{"formula": "NiFe", "sg": "I41/amd", "case": "(101) surface, 12.5 Å film", "xc": "HSE06", "total magnetic moment per atom [μB/atom]": 2.01}
{"formula": "CrSi2", "sg": "Fddd", "case": "(010) slab, 9.5 Å thick", "xc": "PBEsol", "total magnetic moment per atom [μB/atom]": 0.26}
{"formula": "alpha-Sr2VO4", "sg": "I4/mmm", "xc": "HSE06", "total magnetic moment per atom [μB/atom]": 0.14}
{"formula": "FeSn", "case": "(10-11) film, about 8 Å thick, with Ge for the outermost Sn", "xc": "PBEsol", "total magnetic moment per atom [μB/atom]": 1.03}